BaCuCrS₃ (barium copper chromium sulfide) [Cmcm]
functional: r2SCAN + spin-orbit coupling
orbital moments (spins along b, Cr): -0.026 μB
orbital moments (spins along a, Cr): -0.024 μB

In₀.₂₅Al₀.₅₆₂₅Ga₀.₁₈₇₅As₀.₃₁₂₅Sb₀.₆₈₇₅/InAs heterojunction, pseudomorphic on GaSb(110)
functional: HSE06 + spin-orbit coupling
electron barrier from the first layer into the second: -1.110 eV
calculated first layer's gap: 1.112 eV

Ba2AuZnN [P21/m], 197Au Mössbauer spectrum
functional: r2SCAN+rVV10
quadrupole splitting (Au): -4.14 mm/s
field gradient Vzz (Au): -36.0 ×10²¹ V/m²
field gradient's asymmetry (Au): 0.72

ZrCuSiAs-type LaZnAsO, nitrogen replacing oxygen, Δμ at the growth limit of lowest defect ΔHf
functional: r2SCAN with HSE06 band edges
formation energy with Fermi level at valence band top (charge 0): 1.31 eV
formation energy with Fermi level at valence band top (charge -1): 1.33 eV

AgCuAl₂O₄ (silver copper aluminum oxide) [P-6m2]
functional: GW (G₀W₀@r2SCAN)
calculated least direct gap: 3.42 eV
calculated band gap with spin-orbit coupling: 2.31 eV
calculated least direct gap with spin-orbit coupling: 3.37 eV

Li₄AuTl₃ intermetallic [P4/mmm], 197Au Mössbauer parameters
functional: r2SCAN meta-GGA
quadrupole splitting (Au): -0.63 mm/s
field gradient Vzz (Au): -5.95 ×10²¹ V/m²
field gradient's asymmetry (Au): 0.00

BaV₂TeO₈ [P2₁/c], molybdenum replacing vanadium, 4e (0.49, 0.16, 0.41)
functional: r2SCAN with HSE06 band edges
classical barrier to nonradiative capture (hole capture at charge 0): 0.54 eV

covellite CuS, p-type transport
functional: HSE06 + spin-orbit coupling
Seebeck coefficient at 300 K (doping 1e+21 per cm³): 2 μV/K

LaAu3Sc4O12 [Im-3], holes
functional: HSE06 + spin-orbit coupling
Seebeck coefficient at 300 K (doping 1e+18 per cm³): 755 μV/K
Seebeck coefficient at 300 K (doping 1e+19 per cm³): 557 μV/K
Seebeck coefficient at 300 K (doping 1e+20 per cm³): 358 μV/K
Seebeck coefficient at 300 K (doping 1e+21 per cm³): 159 μV/K

BaZn₂(PO₄)₂ [P2₁/c], manganese replacing zinc, 4e (0.43, 0.07, 0.71), under optimal growth conditions for forming this defect
functional: r2SCAN with HSE06 band edges
formation energy with Fermi level in mid gap: 0.14 eV

cubic Cs₂AgSbCl₆, lattice parameters and atomic positions from r2SCAN+rVV10
functional: G₀W₀@r2SCAN, plus r2SCAN's shift by spin-orbit coupling
calculated least direct gap: 3.91 eV

BaCaAu₂In intermetallic [I-4m2]
functional: r2SCAN meta-GGA
field gradient Vzz (Au): 34.8 ×10²¹ V/m²
field gradient's asymmetry (Au): 0.52
quadrupole coupling size (Au): 460 MHz
highest NQR line (Au): 240 MHz

W/AlSb(001) Schottky junction
functional: r2SCAN with HSE06 band edges
remark: this method failed a lab check: a barrier's change between two contacts on one III–V crystal; this method failed a lab check: a barrier's change between two nitrides or other such compounds on Si or Ge
electron barrier: 0.89 eV
hole barrier: 0.68 eV

SrLaAuO₃ (strontium lanthanum gold oxide) [Cmcm]
functional: r2SCAN meta-GGA
field gradient Vzz (Au): -56.1 ×10²¹ V/m²
field gradient's asymmetry (Au): 0.11
quadrupole coupling size (Au): 743 MHz
highest NQR line (Au): 372 MHz

Ca4PS2 [Cmcm]
functional: HSE06 hybrid DFT
calculated least direct gap: 0.84 eV

ordoñezite (ZnSb₂O₆)
functional: revTPSS
lattice constant a: 4.709 Å
lattice constant c: 9.359 Å
lab value: a = 4.67, c = 9.26 Å (trirutile)

Ba3Cd2Sb4 [C2/m]
functional: r2SCAN + spin-orbit coupling
remark: The undoped crystal's own electrons and holes change the coefficient by 10 μV/K or more up to 10²⁰ per cm³ at 300 K, up to 10²⁰ at 600 K and up to 10²¹ at 900 K, and the second set's often at heavier doping and lower temperature too. Those values, of which some even have their sign reversed, hang on the overlap, and on giving electrons and holes the same relaxation time. r2SCAN can close a real gap. HSE06 gives these bands no gap
undoped Seebeck coefficient with scattering by density of states (300 K): -20 μV/K

Rb [Im-3m], with r2SCAN cell and atomic positions
functional: RPA
bulk modulus: 3 GPa
lab value: bulk modulus = 2.6 GPa (cubic, 298 K)

Sc3Ir2 [P-3m1], 193Ir Mössbauer spectrum
functional: r2SCAN meta-GGA
quadrupole splitting (Ir): -1.48 mm/s
field gradient Vzz (Ir): -9.58 ×10²¹ V/m²
field gradient's asymmetry (Ir): 0.00

rhombohedral perovskite LaAlO₃, strontium–magnesium defect pair (Sr_La–Mg_Al)
functional: HSE06 hybrid DFT
remark: a level of Mg_Al–Sr_La may be missing
binding energy (positive if they attract) (Mg_Al(-1) + Sr_La(-1) → Mg_Al–Sr_La(-2)): -0.13 eV

Al(SeO₄)F [C2/c]
functional: r2SCAN meta-GGA
rms displacement at 298 K (Al, a): 0.075 Å
rms displacement at 298 K (Al, b): 0.074 Å
rms displacement at 298 K (Al, c): 0.064 Å
rms displacement at 298 K (Se, a): 0.065 Å
rms displacement at 298 K (Se, b): 0.064 Å
rms displacement at 298 K (Se, c): 0.070 Å

Mn₂FeO₄ (manganese iron oxide) [C2/c]
functional: r2SCAN+U
nearest neighbours (Mn–O): 1.94 Å
nearest neighbours (Fe–O): 2.00 Å

ordered Hg₀.₂₅Zn₀.₇₅Se [Pmn2₁], zinc interstitial, Δμ at the growth limit of lowest defect ΔHf
functional: r2SCAN+rVV10 with HSE06 band edges
remark: further charges may be stable
formation energy with Fermi level at valence band top (charge +2): 0.52 eV
formation energy with Fermi level at valence band top (charge +1): 1.43 eV
formation energy with Fermi level at valence band top (charge 0): 2.37 eV

AgS2O7 [P-1]
functional: r2SCAN meta-GGA
rms displacement along one axis at 0 K (Ag): 0.043 Å
rms displacement along one axis at 0 K (S): 0.049 Å
rms displacement along one axis at 0 K (O): 0.070 Å

FeNi₄Pt intermetallic [C2/m]
functional: r2SCAN meta-GGA
field gradient Vzz (Pt): -3.56 ×10²¹ V/m²
field gradient's asymmetry (Pt): 0.93

ordered ZnSe₀.₂S₀.₈ [I-4m2]
functional: r2SCAN meta-GGA
rms displacement along one axis at 298 K (Zn): 0.105 Å
rms displacement along one axis at 298 K (Se): 0.094 Å
rms displacement along one axis at 298 K (S): 0.092 Å

Sr₂ZnPdO₅ (strontium zinc palladium oxide) [Cmc2₁], palladium antisite on the zinc site
functional: HSE06 hybrid DFT
remark: further charges may be stable
transition level above valence band (+1/0): 1.13 eV
transition level below conduction band (+1/0): 0.79 eV

Sr6MgCu [Amm2]
functional: r2SCAN meta-GGA
spin polarisation of current: -25 %

Fe₈Cu intermetallic [I4/mmm]
functional: r2SCAN + spin-orbit coupling
magnetic anisotropy constant: -0.29 MJ/m³
magnetic anisotropy energy: -0.024 meV per magnetic atom

CoSi₂(111) contact to Bi₂Te₃ monolayer
functional: r2SCAN+rVV10 with HSE06 band edges
remark: this method failed a lab check: a barrier's change between two contacts, against spectra
electron barrier: -0.763 eV
hole barrier: 1.201 eV

HfTi₂AuC (hafnium titanium gold carbide) [P4/mmm]
functional: r2SCAN meta-GGA
field gradient Vzz (Au): 2.33 ×10²¹ V/m²
field gradient's asymmetry (Au): 0.00
quadrupole coupling size (Au): 30.9 MHz
highest NQR line (Au): 15.4 MHz

LiTl₃Np₂S₆ (lithium thallium neptunium sulfide) [C2/m]
functional: r2SCAN+rVV10
nearest neighbours (Np–S): 2.69 Å
nearest neighbours (Li–S): 2.75 Å
nearest neighbours (Tl–S): 3.17 Å